Computed values

* La₂Rh₄Ge₃Si (space group P-4m2), neutral missing Ge atom (v(Ge)) (5-fold site), 30-atom cell, from the pure elements: PET-OMAD-S (machine-learned potential) formation energy 2.9 eV
* MgNi₂In₄ (space group R-3m): HSE06 N(E) within ~0.4 eV of EF 0.381 states/eV per atom
* SrMgH₄ (space group Cmc2₁), substitutional Ba on the Sr site (Ba(Sr)), 1 in 8: M06-SX calculated widest gap in the density of states around EF 3.880 eV, calculated ε(lowest unoccupied) − ε(highest occupied) 3.880 eV
* Cu₂Au₂In₅Sn₃ (space group Fmm2): r2SCAN+SOC (remark: doubtful: it includes the strain energy of another functional's geometry) ΔEf -0.1 eV/atom
* Tl3InCu2Cl4Br4 (space group Amm2): PBEsol volume 26 Å³ per atom
* Ti₃Ga₂N (space group P4₁32), neutral missing Ga atom (v(Ga)), 24-atom cell: HSE06 N(E) within ~0.4 eV of EF 0.563 states/eV per atom
* Mg12AuIn3 (space group P4/mmm), neutral Au-on-Mg antisite (site 2 of 5), 32-atom cell, from the pure elements: HSE06 (remark: doubtful: it includes the strain energy of another functional's geometry) formation energy -0.7 eV
* L12 TiPt₃ (space group Pm-3m), substitutional Zn on the Ti site (Zn(Ti)), 1 in 8: optB86b-vdW (remark: doubtful: it includes the strain energy of another functional's geometry) substitution energy 1.1 eV
* Na₂LiTlCl₆ (space group R3), neutral Li antisite on the Tl site (Li(Tl)), 40-atom cell: DD-r2SCANH (remark: doubtful) calculated widest gap in the density of states around EF 4.769 eV
* (100) Zr₂PdH₂ surface (space group I4/mmm), 9.5 Å film: PBEsol N(E) within ~0.2 eV of EF 0.728 states/eV per atom
* Nb₃Au₂ (space group I4/mmm), substitutional Zn on the Au site (Zn(Au)), 1 in 10: BLYP (remark: doubtful: it includes the strain energy of another functional's geometry) substitution energy 0.1 eV
* Rb₂LiCrI₆ (space group P-3m1): r2SCAN ΔEf -1.4 eV/atom
* Hf5Sb3 (space group Fmmm), neutral Sb vacancy (10-fold site), 32-atom cell: r2SCAN average nearest-neighbor outward relaxation at the defect site -0.042 angstrom, largest atomic shift in the host crystal 0.183 angstrom
* Sr₂Ag₂PBi (space group P3m1), neutral Ag antisite on the Bi site (Ag(Bi)), 24-atom cell: OFR2 N(E) within ~0.4 eV of EF 0.250 states/eV per atom
* MnCoSn₄, (100) thin film, about 10 Å thick, with Al for the outermost Sn: PBEsol mean nearest-neighbour distance 2.525 angstrom, height difference Δz between the highest and lowest atoms 7.861 angstrom, distance from a substituent to the closest unsubstituted atom of the slab 2.362 angstrom
* CaScS₂ (space group R-3m), neutral missing Ca atom (v(Ca)), 28-atom cell: r2SCAN+D3(BJ)-ATM N(E) within ~0.4 eV of EF 0.381 states/eV per atom